Relaxed structures from a DFT study of B substituting for Si at the coincidence interface of tetragonal MoSi2(110) with TiN(001)

They can include metastable forms and reference structures, such as a clean host or a free molecule. Learned potentials proposed many of the starting structures, and made any amorphous part.

A periodic cell (BMo36N48Si71Ti48), relaxed in r2SCAN with the first 42 atoms held:
204
Lattice="9.0347 0 0 -2.2909 11.755 0 0 0 22.8702" pbc="T T T"
N 0.234 2.967 19.016
N 0.354 5.9 19.038
N 3.402 5.889 19.049
N 6.381 5.885 19.012
N 0.542 8.801 19.038
N 3.549 8.817 19.012
N 6.528 8.812 19.049
N 0.661 11.735 19.016
Ti 1.741 4.432 19.087
Ti 7.868 4.49 19.138
Ti 1.939 7.335 19.089
Ti -1.043 7.367 19.089
Ti 2.062 10.212 19.138
Ti -0.845 10.27 19.087
N 3.169 2.986 19.243
N 6.285 2.974 19.232
Ti 4.832 4.366 19.161
Ti 5.098 10.336 19.161
N -2.274 11.716 19.243
N 3.646 11.728 19.232
Ti 4.453 1.367 19.298
Ti 7.768 1.58 19.298
Ti 4.965 7.351 19.362
Ti 1.593 1.473 19.489
Mo 2.753 3.388 21.63
Mo -1.858 11.313 21.63
Si 2.808 0.728 21.701
Si 0.378 2.219 21.701
Mo 7.155 3.436 21.716
Si 0.463 4.779 21.66
Si 2.681 6.054 21.713
Si 7.207 6.079 21.724
Si 2.723 8.623 21.724
Si 7.25 8.648 21.713
Si 0.433 9.923 21.66
Mo 2.775 11.266 21.716
Si 7.232 0.849 21.844
Si 4.989 2.098 21.844
Si 4.942 4.861 21.774
Si 4.988 9.841 21.774
Mo 0.448 7.351 21.876
Mo 4.965 7.351 21.97
Si 6.109 0.144 1.129
Si 1.586 0.163 1.072
Mo 3.844 1.46 1.102
Mo 8.386 1.488 1.101
Si 1.61 2.785 1.071
Si 6.12 2.804 1.13
Si -0.688 4.097 1.083
Si 3.819 4.074 1.08
Mo 1.581 5.363 1.135
Si -0.67 6.701 1.126
Si 1.574 8.002 1.125
Mo -0.677 9.34 1.136
Si 1.592 10.606 1.082
Si 6.12 10.629 1.079
Mo 6.105 5.363 1.165
Si 3.824 6.702 1.173
Si 6.114 8.001 1.172
Mo 3.834 9.339 1.166
Si 2.743 0.825 3.394
Si 7.266 0.833 3.386
Si 0.464 2.127 3.383
Si 4.972 2.116 3.388
Mo 2.724 3.424 3.381
Mo 7.248 3.422 3.389
Si 0.473 4.743 3.386
Si 4.985 4.745 3.386
Si 2.698 6.033 3.402
Si 7.224 6.041 3.397
Mo 0.456 7.352 3.405
Mo 4.973 7.352 3.417
Si 2.723 8.663 3.4
Si 7.248 8.67 3.401
Si 0.439 9.961 3.383
Si 4.96 9.959 3.386
Mo -1.812 11.281 3.382
Mo 2.699 11.281 3.388
Si 1.603 0.168 5.649
Si 6.114 0.165 5.642
Si -0.671 4.085 5.644
Si 3.839 4.071 5.646
Si 1.589 10.623 5.645
Si 6.116 10.629 5.644
Mo 3.859 1.479 5.659
Mo 8.39 1.474 5.653
Si 1.613 2.784 5.65
Si 6.124 2.787 5.654
Mo 1.592 5.384 5.675
Mo 6.116 5.386 5.654
Si -0.654 6.706 5.667
Si 3.855 6.704 5.674
Si 1.573 7.996 5.669
Si 6.095 7.999 5.673
Mo -0.674 9.318 5.674
Mo 3.838 9.319 5.659
Si 2.771 0.831 7.939
Si 7.276 0.842 7.893
Si 0.454 2.132 7.939
Mo 2.727 3.405 7.941
Mo 7.245 3.4 7.914
Si 4.977 4.759 7.874
Si 7.239 6.045 7.924
Mo 0.463 7.346 7.945
Mo 4.977 7.352 7.915
Si 2.72 8.653 7.935
Si 4.978 9.945 7.89
Si 0.442 9.961 7.946
Mo -1.795 11.301 7.939
Mo 2.697 11.302 7.895
Si 5.02 2.136 8.004
Si 0.48 4.737 7.962
Si 2.7 6.027 7.992
Si 7.257 8.67 7.984
B 6.194 2.962 9.913
Si 6.171 0.101 10.01
Mo 6.106 5.354 10.009
Mo 3.857 9.323 10.04
Si 3.956 4.04 10.092
Si 1.664 10.571 10.144
Si 6.094 10.624 10.111
Si 1.56 0.244 10.185
Mo 8.281 1.519 10.231
Si 1.656 2.704 10.169
Si 8.226 4.093 10.162
Mo 1.598 5.282 10.247
Si -0.644 6.688 10.243
Si 3.84 6.742 10.216
Si 6.133 7.921 10.217
Mo -0.656 9.392 10.215
Mo 4.001 1.478 10.284
Si 1.571 7.981 10.257
Ti 6.23 2.991 12.18
N 4.562 1.475 12.546
N 7.644 1.528 12.539
Ti 0.237 3.012 12.505
Ti 0.619 11.692 12.473
Ti 0.066 0.004 12.603
Ti 3.127 2.95 12.615
Ti 3.586 11.652 12.593
N 1.776 4.51 12.674
Ti 3.401 5.859 12.699
Ti 6.411 5.931 12.704
Ti 3.498 8.726 12.724
Ti 6.509 8.844 12.686
N -0.897 10.198 12.703
N 1.588 1.477 12.823
N 4.8 4.356 12.822
N 7.807 4.42 12.797
Ti 0.362 5.93 12.821
N -1.097 7.337 12.847
N 1.971 7.356 12.847
Ti 0.543 8.805 12.842
N 2.077 10.255 12.819
N 5.137 10.325 12.821
N 4.962 7.344 12.889
N 2.992 0.011 14.818
N 6.01 0.026 14.82
N 9.018 0.019 14.812
Ti 1.584 1.47 14.792
Ti 4.611 1.489 14.818
Ti 7.582 1.469 14.757
N 0.178 2.933 14.809
N 3.182 2.933 14.819
Ti 4.816 4.379 14.846
Ti 7.76 4.357 14.837
N 3.378 5.861 14.842
N 6.372 5.855 14.842
N 3.544 8.835 14.848
N 6.545 8.832 14.846
Ti 5.121 10.315 14.845
N 6.198 2.917 14.885
Ti 1.784 4.399 14.87
N 0.353 5.872 14.853
Ti -1.092 7.33 14.9
Ti 4.966 7.345 14.86
Ti 1.967 7.352 14.907
N 0.526 8.822 14.865
Ti -0.908 10.297 14.887
Ti 2.151 10.34 14.857
Ti 3.004 0.046 17.007
Ti 6.007 0.026 17.033
Ti 9.023 0.023 17.002
N 1.588 1.473 16.995
N 4.599 1.478 17.039
N 7.612 1.467 17.041
Ti 0.168 2.898 17.005
Ti 3.187 2.924 17.002
N 1.785 4.405 16.993
N 4.791 4.385 17.04
N 7.8 4.393 17.013
Ti 0.359 5.867 16.951
Ti 3.411 5.888 17.013
Ti 6.362 5.88 17.004
N 1.956 7.342 17.015
N 4.962 7.348 17.017
N -1.066 7.357 17.012
Ti 0.529 8.83 16.955
Ti 3.565 8.815 17.006
Ti 6.512 8.81 17.017
N -0.897 10.296 17.001
N 2.12 10.301 17.017
N 5.136 10.312 17.038
Ti 6.212 2.914 17.072

A periodic cell (BMo36N48Si71Ti48), relaxed in r2SCAN with the first 42 atoms held:
204
Lattice="9.0347 0 0 -2.2909 11.755 0 0 0 22.8702" pbc="T T T"
N 0.234 2.967 19.016
N 0.354 5.9 19.038
N 3.402 5.889 19.049
N 6.381 5.885 19.012
N 0.542 8.801 19.038
N 3.549 8.817 19.012
N 6.528 8.812 19.049
N 0.661 11.735 19.016
Ti 1.741 4.432 19.087
Ti 7.868 4.49 19.138
Ti 1.939 7.335 19.089
Ti -1.043 7.367 19.089
Ti 2.062 10.212 19.138
Ti -0.845 10.27 19.087
N 3.169 2.986 19.243
N 6.285 2.974 19.232
Ti 4.832 4.366 19.161
Ti 5.098 10.336 19.161
N -2.274 11.716 19.243
N 3.646 11.728 19.232
Ti 4.453 1.367 19.298
Ti 7.768 1.58 19.298
Ti 4.965 7.351 19.362
Ti 1.593 1.473 19.489
Mo 2.753 3.388 21.63
Mo -1.858 11.313 21.63
Si 2.808 0.728 21.701
Si 0.378 2.219 21.701
Mo 7.155 3.436 21.716
Si 0.463 4.779 21.66
Si 2.681 6.054 21.713
Si 7.207 6.079 21.724
Si 2.723 8.623 21.724
Si 7.25 8.648 21.713
Si 0.433 9.923 21.66
Mo 2.775 11.266 21.716
Si 7.232 0.849 21.844
Si 4.989 2.098 21.844
Si 4.942 4.861 21.774
Si 4.988 9.841 21.774
Mo 0.448 7.351 21.876
Mo 4.965 7.351 21.97
Si 1.563 0.17 1.07
Si 6.087 0.151 1.129
Mo 3.822 1.468 1.097
Mo 8.363 1.496 1.099
Si 1.587 2.793 1.072
Si 6.099 2.812 1.13
Si -0.71 4.106 1.082
Si 3.798 4.083 1.081
Mo 1.559 5.37 1.134
Si -0.692 6.709 1.127
Si 1.551 8.009 1.13
Mo -0.7 9.348 1.133
Si 1.569 10.612 1.083
Si 6.096 10.636 1.081
Mo 6.082 5.371 1.165
Si 3.802 6.71 1.172
Si 6.092 8.008 1.176
Mo 3.81 9.346 1.163
Si 2.695 0.837 3.379
Si 7.222 0.847 3.382
Si 0.42 2.141 3.383
Si 4.93 2.132 3.383
Mo 2.682 3.437 3.375
Mo 7.207 3.438 3.385
Si 0.429 4.759 3.387
Si 4.946 4.762 3.391
Si 2.655 6.05 3.405
Si 7.181 6.056 3.403
Mo 0.412 7.366 3.404
Mo 4.93 7.367 3.415
Si 2.678 8.676 3.401
Si 7.205 8.683 3.405
Si 0.395 9.972 3.388
Si 4.916 9.971 3.391
Mo -1.857 11.294 3.375
Mo 2.654 11.295 3.383
Si 1.535 0.186 5.639
Si 6.053 0.182 5.636
Mo 3.793 1.5 5.642
Mo 8.328 1.492 5.645
Si 1.547 2.807 5.64
Si 6.071 2.812 5.64
Si 3.777 4.099 5.643
Si 1.524 10.637 5.645
Si 6.049 10.648 5.644
Si -0.731 4.11 5.654
Mo 1.532 5.403 5.67
Mo 6.052 5.407 5.66
Si -0.729 6.721 5.681
Si 3.795 6.729 5.672
Si 1.513 8.022 5.687
Si 6.035 8.019 5.68
Mo -0.744 9.345 5.671
Mo 3.774 9.34 5.657
Si 2.678 0.845 7.912
Si 7.197 0.866 7.897
Si 4.898 2.138 7.889
Si 0.379 2.166 7.934
Mo 2.644 3.435 7.93
Mo 7.189 3.422 7.896
Si 4.914 4.782 7.887
Mo 0.381 7.383 7.887
Mo 4.9 7.383 7.912
Si 4.883 9.966 7.894
Mo -1.886 11.329 7.927
Mo 2.617 11.328 7.886
Si 0.404 4.782 7.963
Si 2.62 6.071 7.976
Si 7.164 6.089 8.03
Si 2.616 8.678 7.984
Si 7.166 8.7 8
Si 0.346 9.985 7.954
Si 6.044 0.134 10.023
Si 6.029 2.847 10.025
Si 1.498 0.321 10.138
Si 3.81 4.057 10.093
Mo 5.94 5.359 10.078
Si 3.827 6.777 10.13
Mo 3.763 9.354 10.069
Si 1.55 10.55 10.107
Si 5.935 10.676 10.092
Mo 3.849 1.462 10.205
Si 1.556 2.746 10.179
Si -0.825 4.318 10.156
Si 6.117 7.918 10.196
Mo 8.23 1.541 10.265
Mo 1.585 5.302 10.262
Mo -0.86 9.605 10.334
Si 0.453 7.499 10.378
B 2.266 7.426 11.337
Ti 0.655 11.709 12.513
N 4.551 1.439 12.597
N 7.701 1.498 12.602
Ti 3.127 2.909 12.634
Ti 0.275 2.969 12.555
Ti 6.382 3.062 12.621
Ti 3.531 5.825 12.565
Ti -2.223 11.724 12.574
N 1.803 4.5 12.677
Ti 0.641 8.834 12.655
Ti 6.567 8.795 12.748
N -0.857 10.181 12.651
Ti 3.625 11.682 12.662
N 1.602 1.446 12.825
N 4.815 4.356 12.843
N 7.866 4.43 12.812
Ti 0.281 5.822 12.826
Ti 6.446 5.959 12.762
N 2.114 7.355 12.829
Ti 3.682 8.815 12.813
N 2.144 10.282 12.823
N 5.189 10.319 12.82
N -1.044 7.315 12.857
N 5.013 7.345 12.891
N 0.025 0.005 14.823
N 3.018 0.005 14.825
N 6.037 0.018 14.837
Ti 1.601 1.462 14.806
Ti 4.632 1.486 14.819
Ti 7.63 1.453 14.808
N 0.21 2.93 14.825
N 3.2 2.927 14.826
N 6.224 2.917 14.843
N 0.393 5.874 14.849
N 3.414 5.862 14.845
N 0.572 8.821 14.813
Ti 1.841 4.43 14.871
Ti 4.808 4.369 14.866
Ti 7.785 4.365 14.885
N 6.409 5.859 14.86
Ti 4.981 7.316 14.898
Ti -0.999 7.375 14.894
Ti 2.011 7.356 14.882
N 3.593 8.84 14.862
N 6.588 8.831 14.854
Ti -0.852 10.289 14.867
Ti 2.166 10.315 14.871
Ti 5.176 10.329 14.885
Ti 0.015 0.026 17.025
Ti 3.027 0.046 17.009
Ti 6.015 0.023 17.02
N 1.601 1.469 17.006
N 7.632 1.467 17.042
Ti 0.189 2.902 17.006
Ti 3.195 2.914 17.004
Ti 6.222 2.915 17.039
N 1.802 4.407 16.997
N 4.802 4.389 17.046
N 7.82 4.395 17.028
Ti 0.376 5.871 16.95
Ti 3.432 5.888 17.029
Ti 6.385 5.893 16.999
N 1.971 7.342 16.986
N 4.978 7.349 17.036
N -1.043 7.359 17.009
Ti 0.549 8.834 16.971
Ti 3.577 8.808 16.994
Ti 6.532 8.804 17.007
N -0.876 10.294 16.984
N 2.132 10.298 17.025
N 5.157 10.314 17.048
N 4.616 1.477 17.052

A periodic cell (Mo36N48Si72Ti48), relaxed in r2SCAN with the first 42 atoms held:
204
Lattice="9.0347 0 0 -2.2909 11.755 0 0 0 22.8702" pbc="T T T"
N 0.234 2.967 19.016
N 0.354 5.9 19.038
N 3.402 5.889 19.049
N 6.381 5.885 19.012
N 0.542 8.801 19.038
N 3.549 8.817 19.012
N 6.528 8.812 19.049
N 0.661 11.735 19.016
Ti 1.741 4.432 19.087
Ti 7.868 4.49 19.138
Ti 1.939 7.335 19.089
Ti -1.043 7.367 19.089
Ti 2.062 10.212 19.138
Ti -0.845 10.27 19.087
N 3.169 2.986 19.243
N 6.285 2.974 19.232
Ti 4.832 4.366 19.161
Ti 5.098 10.336 19.161
N -2.274 11.716 19.243
N 3.646 11.728 19.232
Ti 4.453 1.367 19.298
Ti 7.768 1.58 19.298
Ti 4.965 7.351 19.362
Ti 1.593 1.473 19.489
Mo 2.753 3.388 21.63
Mo -1.858 11.313 21.63
Si 2.808 0.728 21.701
Si 0.378 2.219 21.701
Mo 7.155 3.436 21.716
Si 0.463 4.779 21.66
Si 2.681 6.054 21.713
Si 7.207 6.079 21.724
Si 2.723 8.623 21.724
Si 7.25 8.648 21.713
Si 0.433 9.923 21.66
Mo 2.775 11.266 21.716
Si 7.232 0.849 21.844
Si 4.989 2.098 21.844
Si 4.942 4.861 21.774
Si 4.988 9.841 21.774
Mo 0.448 7.351 21.876
Mo 4.965 7.351 21.97
Si 6.105 0.142 1.124
Si 1.582 0.161 1.066
Mo 3.84 1.459 1.097
Mo 8.382 1.487 1.097
Si 1.606 2.784 1.066
Si 6.117 2.804 1.124
Si -0.692 4.097 1.077
Si 3.816 4.073 1.075
Mo 1.577 5.362 1.132
Si -0.674 6.7 1.123
Si 1.57 8.001 1.123
Mo -0.681 9.339 1.132
Si 1.588 10.604 1.077
Si 6.116 10.627 1.075
Mo 6.101 5.363 1.162
Si 3.82 6.701 1.169
Si 6.111 8 1.169
Mo 3.83 9.338 1.162
Si 2.732 0.82 3.375
Si 7.259 0.83 3.376
Si 0.457 2.124 3.375
Si 4.965 2.114 3.376
Mo 2.717 3.422 3.373
Mo 7.242 3.421 3.38
Si 0.466 4.742 3.376
Si 4.979 4.744 3.379
Si 2.692 6.032 3.394
Si 7.217 6.039 3.392
Mo 0.449 7.35 3.4
Mo 4.966 7.35 3.41
Si 2.716 8.66 3.393
Si 7.241 8.668 3.394
Si 0.432 9.958 3.376
Si 4.954 9.955 3.379
Mo -1.82 11.278 3.373
Mo 2.691 11.279 3.38
Si 1.59 0.163 5.633
Si 6.107 0.157 5.626
Mo 3.846 1.475 5.64
Mo 8.378 1.469 5.64
Si 1.6 2.781 5.634
Si 6.117 2.787 5.626
Si -0.68 4.082 5.633
Si 3.828 4.074 5.635
Mo 6.104 5.385 5.649
Mo 3.83 9.315 5.649
Si 1.579 10.617 5.633
Si 6.106 10.625 5.635
Mo 1.584 5.384 5.663
Si -0.665 6.705 5.66
Si 3.848 6.703 5.666
Si 1.564 7.994 5.66
Si 6.086 7.996 5.667
Mo -0.685 9.315 5.663
Si 2.744 0.815 7.925
Si 7.267 0.837 7.886
Si 0.446 2.128 7.925
Si 4.958 2.108 7.886
Mo 2.709 3.405 7.921
Mo 7.247 3.406 7.878
Si 0.472 4.742 7.93
Si 4.969 4.756 7.882
Si 7.225 6.044 7.925
Mo 0.45 7.35 7.934
Mo 4.967 7.35 7.912
Si 2.709 8.654 7.926
Si 4.966 9.943 7.881
Si 0.427 9.956 7.931
Mo -1.809 11.294 7.921
Mo 2.687 11.293 7.878
Si 2.691 6.032 7.976
Si 7.244 8.667 7.976
Si 6.148 0.106 10.021
Si 6.077 2.838 10.02
Mo 6.092 5.37 10.03
Mo 3.844 9.329 10.031
Si -0.743 4.134 10.119
Si 3.853 4.076 10.106
Si 1.643 10.564 10.119
Si 6.081 10.624 10.103
Si 1.546 0.235 10.169
Mo 3.923 1.442 10.217
Mo 8.303 1.501 10.215
Si 1.644 2.71 10.172
Mo 1.568 5.313 10.204
Si -0.659 6.713 10.244
Si 3.818 6.766 10.219
Si 6.117 7.933 10.219
Si 1.559 7.985 10.246
Mo -0.668 9.388 10.209
Ti 0.282 3.013 12.456
Ti 0.611 11.688 12.455
Ti 0.054 0.019 12.624
N 4.522 1.421 12.592
N 7.7 1.526 12.593
Ti 3.132 2.929 12.624
Ti 6.368 3.069 12.632
Ti 3.56 11.631 12.634
N 1.789 4.502 12.707
Ti 3.412 5.844 12.689
Ti 6.424 5.986 12.728
Ti 3.505 8.714 12.726
Ti 6.518 8.859 12.688
N -0.894 10.197 12.699
N 1.593 1.473 12.832
N 4.793 4.373 12.824
N 7.855 4.451 12.81
Ti 0.353 5.904 12.838
N 1.975 7.353 12.849
Ti 0.544 8.799 12.84
N 2.073 10.25 12.809
N 5.137 10.328 12.824
N -1.081 7.347 12.851
N 4.964 7.35 12.892
N 2.993 0.007 14.831
N 6.013 0.024 14.831
N 9.029 0.011 14.826
Ti 1.592 1.473 14.808
Ti 4.603 1.477 14.799
Ti 7.618 1.47 14.8
N 0.193 2.939 14.831
N 3.192 2.936 14.827
N 6.207 2.922 14.831
N 6.382 5.868 14.849
N 3.547 8.834 14.849
N 6.549 8.837 14.848
Ti 1.793 4.4 14.89
Ti 4.81 4.391 14.852
Ti 7.786 4.378 14.863
N 0.365 5.881 14.866
N 3.38 5.864 14.85
Ti -1.079 7.349 14.91
Ti 1.974 7.353 14.91
Ti 4.965 7.351 14.87
N 0.53 8.821 14.867
Ti -0.897 10.303 14.89
Ti 2.144 10.322 14.864
Ti 5.12 10.311 14.852
Ti 3.011 0.046 17.013
Ti 6.01 0.03 17.024
Ti 9.029 0.025 17.005
N 1.593 1.473 17.005
N 4.602 1.477 17.045
N 7.619 1.469 17.044
Ti 0.175 2.901 17.014
Ti 3.192 2.921 17.005
Ti 6.212 2.917 17.025
N 1.789 4.404 17.003
N 4.793 4.389 17.042
N 7.808 4.399 17.022
Ti 0.365 5.872 16.96
Ti 3.416 5.89 17.019
Ti 6.366 5.888 17.007
N 1.96 7.344 17.016
N -1.064 7.358 17.015
N 4.965 7.351 17.023
Ti 0.53 8.829 16.959
Ti 3.565 8.813 17.008
Ti 6.515 8.812 17.018
N -0.893 10.297 17.002
N 2.122 10.302 17.022
N 5.137 10.313 17.042

A periodic cell (BMo36N48Si71Ti48), relaxed in r2SCAN with the first 42 atoms held:
204
Lattice="9.0347 0 0 -2.2909 11.755 0 0 0 22.8702" pbc="T T T"
N 0.234 2.967 19.016
N 0.354 5.9 19.038
N 3.402 5.889 19.049
N 6.381 5.885 19.012
N 0.542 8.801 19.038
N 3.549 8.817 19.012
N 6.528 8.812 19.049
N 0.661 11.735 19.016
Ti 1.741 4.432 19.087
Ti 7.868 4.49 19.138
Ti 1.939 7.335 19.089
Ti -1.043 7.367 19.089
Ti 2.062 10.212 19.138
Ti -0.845 10.27 19.087
N 3.169 2.986 19.243
N 6.285 2.974 19.232
Ti 4.832 4.366 19.161
Ti 5.098 10.336 19.161
N -2.274 11.716 19.243
N 3.646 11.728 19.232
Ti 4.453 1.367 19.298
Ti 7.768 1.58 19.298
Ti 4.965 7.351 19.362
Ti 1.593 1.473 19.489
Mo 2.753 3.388 21.63
Mo -1.858 11.313 21.63
Si 2.808 0.728 21.701
Si 0.378 2.219 21.701
Mo 7.155 3.436 21.716
Si 0.463 4.779 21.66
Si 2.681 6.054 21.713
Si 7.207 6.079 21.724
Si 2.723 8.623 21.724
Si 7.25 8.648 21.713
Si 0.433 9.923 21.66
Mo 2.775 11.266 21.716
Si 7.232 0.849 21.844
Si 4.989 2.098 21.844
Si 4.942 4.861 21.774
Si 4.988 9.841 21.774
Mo 0.448 7.351 21.876
Mo 4.965 7.351 21.97
Si 6.102 0.135 1.129
Si 1.578 0.154 1.071
Mo 3.837 1.451 1.099
Mo 8.379 1.48 1.099
Si 1.602 2.777 1.071
Si 6.113 2.795 1.129
Si -0.695 4.089 1.083
Si 3.812 4.066 1.081
Mo 1.574 5.354 1.133
Si -0.677 6.692 1.125
Si 1.567 7.993 1.128
Mo -0.684 9.331 1.133
Si 1.584 10.597 1.08
Si 6.112 10.62 1.08
Mo 6.097 5.355 1.164
Si 3.817 6.693 1.172
Si 6.107 7.992 1.174
Mo 3.826 9.331 1.163
Si 2.724 0.807 3.383
Si 7.253 0.818 3.385
Si 0.45 2.111 3.386
Si 4.959 2.101 3.386
Mo 2.71 3.409 3.377
Mo 7.235 3.407 3.383
Si 0.459 4.727 3.383
Si 4.973 4.729 3.387
Si 2.683 6.016 3.406
Si 7.211 6.025 3.402
Mo 0.442 7.335 3.403
Mo 4.958 7.336 3.413
Si 2.708 8.645 3.397
Si 7.234 8.652 3.401
Si 0.424 9.943 3.381
Si 4.947 9.941 3.385
Mo -1.826 11.262 3.376
Mo 2.684 11.263 3.383
Si 1.577 0.143 5.644
Si 6.096 0.138 5.632
Mo 8.373 1.442 5.645
Mo 3.833 1.453 5.642
Si -0.683 4.065 5.637
Si 3.815 4.05 5.642
Si 1.565 10.596 5.636
Si 6.096 10.603 5.643
Si 1.585 2.761 5.655
Si 6.111 2.765 5.655
Mo 1.568 5.362 5.678
Mo 6.091 5.372 5.652
Si -0.677 6.68 5.68
Si 3.837 6.679 5.676
Si 1.553 7.969 5.665
Si 6.076 7.97 5.674
Mo -0.695 9.29 5.668
Mo 3.82 9.29 5.656
Mo 7.206 3.376 7.83
Si 2.727 0.799 7.926
Si 7.249 0.811 7.894
Si 4.952 2.09 7.902
Mo 2.691 3.374 7.938
Si 4.962 4.718 7.88
Mo 4.957 7.312 7.925
Si 2.694 8.623 7.929
Si 0.415 9.931 7.937
Si 4.951 9.917 7.887
Mo -1.821 11.264 7.931
Mo 2.663 11.263 7.877
Si 0.4 2.113 7.971
Si 0.436 4.697 8.014
Si 2.667 5.992 7.989
Si 7.224 5.974 7.957
Mo 0.436 7.326 7.952
Si 7.229 8.637 7.977
Si 6.109 0.064 10.002
Si 6.186 2.86 9.984
Mo 3.824 9.299 10.029
Si 3.842 4.048 10.075
Mo 6.073 5.367 10.087
Si 1.625 10.556 10.13
Si 6.064 10.596 10.101
Si 1.569 0.215 10.177
Mo 3.934 1.467 10.239
Si 1.534 2.701 10.156
Si -0.678 6.666 10.191
Si 3.803 6.714 10.207
Si 6.084 7.938 10.223
Mo -0.684 9.356 10.21
Mo 8.273 1.363 10.284
Mo 1.571 5.277 10.271
Si 1.547 7.963 10.257
B 7.878 4.856 11.266
Ti 0.302 2.993 12.535
Ti 0.665 11.734 12.545
Ti 0.093 0.001 12.613
N 4.575 1.472 12.584
N 7.694 1.515 12.578
Ti 6.136 2.92 12.576
Ti 3.14 2.972 12.641
Ti 3.657 11.65 12.629
N 1.788 4.528 12.669
N 7.863 4.478 12.671
Ti 3.415 5.878 12.727
Ti 6.533 8.866 12.693
N -0.871 10.213 12.705
N 1.609 1.487 12.826
N 4.792 4.397 12.806
Ti 0.454 6.03 12.819
Ti 6.378 6.015 12.788
Ti 3.519 8.744 12.759
Ti 0.571 8.851 12.845
N 2.115 10.285 12.827
N 5.165 10.332 12.834
N -1.077 7.371 12.874
N 1.997 7.392 12.853
N 4.97 7.378 12.898
Ti 7.624 1.484 14.727
N 0.005 0.031 14.832
N 3.005 0.024 14.827
N 6.028 0.035 14.828
Ti 1.605 1.493 14.804
Ti 4.622 1.49 14.833
N 3.197 2.948 14.828
N 6.219 2.941 14.796
N 0.19 2.954 14.797
Ti 7.805 4.405 14.792
Ti 1.787 4.412 14.874
Ti 4.81 4.399 14.87
N 0.375 5.895 14.855
N 3.388 5.881 14.852
N 6.386 5.878 14.856
Ti -1.063 7.361 14.908
Ti 1.971 7.367 14.925
Ti 4.986 7.379 14.891
N 0.545 8.846 14.872
N 6.561 8.85 14.861
N 3.559 8.85 14.862
Ti -0.895 10.308 14.898
Ti 2.164 10.344 14.88
Ti 5.138 10.327 14.876
Ti -0.006 0.031 17.031
Ti 6.016 0.037 17.037
Ti 3.012 0.055 17.009
N 1.595 1.483 16.997
N 4.608 1.487 17.048
N 7.621 1.479 17.034
Ti 0.172 2.906 17.003
Ti 3.199 2.938 17.005
Ti 6.223 2.927 17.035
N 1.79 4.411 16.993
N 4.798 4.393 17.037
N 7.811 4.405 16.983
Ti 0.364 5.869 16.958
Ti 3.419 5.895 17.015
Ti 6.367 5.886 16.995
N 1.962 7.349 17.024
N -1.058 7.362 17.016
N 4.969 7.355 17.031
Ti 0.536 8.841 16.965
Ti 3.573 8.821 17.006
Ti 6.524 8.822 17.025
N -0.89 10.307 17.006
N 2.128 10.311 17.026
N 5.143 10.321 17.046
